Simulation summary

We ran PET-MAD corrected by r2SCAN, by classical dynamics on dicopper sulfide (I4132) (element: Cu, temperature: 600, vacancies: 0) and found that its logarithm of the copper tracer diffusion coefficient D* (or its upper limit) in the pristine crystal at 600 K is -4.93 log₁₀ of cm²/s, its base-10 logarithm of the copper ion conductivity (or its upper limit) in the pristine crystal at 600 K from molecular dynamics using a DFT-corrected interatomic potential is 0.53 S/cm and its activation energy of copper self-diffusion in the defect-free crystal from molecular dynamics with a DFT-corrected interatomic potential is 0.17 eV.
We ran PET-MAD corrected by r2SCAN, by classical dynamics on NaCu4S3 (R-3m) (element: Cu, temperature: 600, vacancies: 0) and found that its logarithm of the copper tracer diffusion coefficient D* (or its upper limit) in the pristine crystal at 600 K is -7.46 log₁₀ of cm²/s and its activation energy of copper self-diffusion in the defect-free crystal from molecular dynamics with a DFT-corrected interatomic potential is 0.72 eV.
When dicopper selenide (C2/c) (element: Cu, temperature: 600, vacancies: 0) is calculated with PET-MAD corrected by r2SCAN, by classical dynamics (remark: an upper limit), the logarithm of the copper tracer diffusion coefficient D* (or its upper limit) in the pristine crystal at 600 K is -5.18 log₁₀ of cm²/s and the base-10 logarithm of the copper ion conductivity (or its upper limit) in the pristine crystal at 600 K from molecular dynamics using a DFT-corrected interatomic potential is 0.18 S/cm.
When orthorhombic copper germanium selenide (Imm2) is calculated with PET-MAD corrected by r2SCAN, by classical dynamics (remark: an upper limit), the logarithm of the copper tracer diffusion coefficient D* (or its upper limit) in the pristine crystal at 600 K is -8.57 log₁₀ of cm²/s.
When Sr3Cu3Mn2O4Se3 (Pm) (element: Cu, temperature: 600, vacancies: 0) is calculated with PET-OMat corrected by r2SCAN, by classical dynamics, the logarithm of the copper tracer diffusion coefficient D* (or its upper limit) in the pristine crystal at 600 K is -5.29 log₁₀ of cm²/s and the activation energy of copper self-diffusion in the defect-free crystal from molecular dynamics with a DFT-corrected interatomic potential is 0.18 eV.
When Cu7Se4 (Pnma) (element: Cu, temperature: 600, vacancies: 0) is calculated with PET-MAD corrected by r2SCAN, by classical dynamics, the logarithm of the copper tracer diffusion coefficient D* (or its upper limit) in the pristine crystal at 600 K is -5.04 log₁₀ of cm²/s and the activation energy of copper self-diffusion in the defect-free crystal from molecular dynamics with a DFT-corrected interatomic potential is 0.21 eV.